Simulation summary

At the r²SCAN level, SrTeF6 (No. 12) shows a nearest neighbours (Te–F) of 2.06 Å and a nearest neighbours (Sr–F) of 2.49 Å.
At the r²SCAN level, HfMnRhPt (No. 119) shows a nearest neighbours (Hf–Pt) of 2.76 Å, a nearest neighbours (Hf–Rh) of 2.76 Å and a nearest neighbours (Mn–Rh) of 2.76 Å.
According to r²SCAN+U+rVV10, CuZn(OH)3Cl (No. 11) has a nearest neighbours (O–H) of 0.97 Å, a nearest neighbours (Cu–O) of 1.95 Å, a nearest neighbours (Zn–O) of 2.07 Å and a nearest neighbours (H–Cl) of 2.32 Å.
At the r²SCAN level, CsPa(AsO4)2 (No. 164) shows a nearest neighbours (As–O) of 1.63 Å, a nearest neighbours (Pa–O) of 2.15 Å and a nearest neighbours (Cs–O) of 3.39 Å.
According to r²SCAN+rVV10, BaLaAuS3 (No. 62) has a nearest neighbours (Au–S) of 2.49 Å, a nearest neighbours (La–S) of 2.88 Å and a nearest neighbours (Ba–S) of 3.12 Å.
According to r²SCAN+rVV10, vacancy-ordered double perovskite Rb2PtBr6 (Fm-3m) has a nearest neighbours (Pt–Br) of 2.48 Å and a nearest neighbours (Rb–Br) of 3.66 Å.
According to r²SCAN, BaCaLaBiO6 (No. 134) has a nearest neighbours (Bi–O) of 2.10 Å, a nearest neighbours (Ca–O) of 2.28 Å, a nearest neighbours (La–O) of 2.39 Å and a nearest neighbours (Ba–O) of 2.75 Å.
At the r²SCAN level, YPdPtAg (No. 47) shows a nearest neighbours (Pd–Ag) of 2.88 Å and a nearest neighbours (Y–Pt) of 2.88 Å.